First-principles data

Within WC, W substituting for Sn in cubic BaSnO3 (Pm-3m) (1 in 8) (remark: doubtful: it includes the strain energy of another functional's geometry) is found to have a substitution energy of -2.18 eV.
Within HSE06 hybrid DFT, a neutral S vacancy (VS) in AlCu2InSSe3 (P1, no. 1) (40-atom cell, μi = μi(pure element)) (remark: doubtful: it includes the strain energy of another functional's geometry) is found to have a defect formation energy of 3.09 eV.
Within HSE06 hybrid DFT, a (10-10)-oriented surface of Ba2Ni2Rh (R-3m, no. 166) (thickness t = 3.7 Å) (remark: doubtful: a label or description may not fit the structure that was computed) is found to have a vacuum work function of 2.19 eV.
Within r²SCAN+SOC, a Bi atom occupying an As lattice site (BiAs) in famatinite-type AsCu3Se4 (site fraction 1/4) is found to have an electronic density of states near the Fermi level (within about 0.4 eV) of 0.416 states/eV per atom.